First-principles data

We ran DFT-r2SCAN on In₃ZnCa₆ (P2₁/m) and found that its shortest Ca–Zn distance is 3.07 Å, its shortest Ca–In distance is 3.19 Å and its shortest In–In bond length is 3.29 Å.

We ran DFT-r2SCAN on Sb₃O₄Cl (P2/c) and found that its bulk modulus B is 38 GPa.

When indium sesquioxide (Pbcn) is calculated with DFT-r2SCAN, the bulk/shear modulus ratio is 2.44, the longitudinal wave speed cL is 6.16 km s⁻¹, the transverse sound velocity is 3.17 km s⁻¹, the mean sound velocity vm is 3.55 km s⁻¹, the θD is 457 K and the lower limit of lattice thermal conductivity is 1.3 W/m·K.

We ran DFT-r2SCAN on CsRb2ZnF6 (P21/c) and found that its F 2p PDOS per atom integrated over occupied states is 5.7 and its centre of gravity of the occupied F 2p states with respect to the Fermi energy is -1.73 eV.

When Ga₆Ni₆Hf (Immm) is calculated with DFT-r2SCAN, the Hf 5d PDOS per atom integrated over occupied states is 3.2, the centre of gravity of the occupied Hf 5d states with respect to the Fermi energy is -2.91 eV, the Ni 3d PDOS per atom integrated over occupied states is 8.8, the centre of gravity of the occupied Ni 3d states with respect to the Fermi energy is -2.18 eV, the Ga 4s PDOS per atom integrated over occupied states is 1.1 and the centre of gravity of the occupied Ga 4s states with respect to the Fermi energy is -7.02 eV.

We ran DFT-r2SCAN on YNi2Zn4 (P42/mnm) and found that its bulk modulus B is 114 GPa.

We ran DFT-r2SCAN on Rh₃Ru₅ (Pmm2) and found that its bare Drude plasma energy is 6.64 eV, its lowest principal unscreened plasma frequency is 5.90 eV, its position of the lowest plasmon resonance is 10.24 eV, its −ε1/ε2 at 633 nm is 0.23, its solar absorptance αs (opaque) is 25 % and its visible light transmittance of a 10 nm film is 7 %.

When Sr5In5Sn (P-6m2) is calculated with DFT-r2SCAN, the R at λ = 450 nm is 54 %, the R at λ = 550 nm is 59 %, the R at λ = 633 nm is 57 % and the R at λ = 650 nm is 57 %.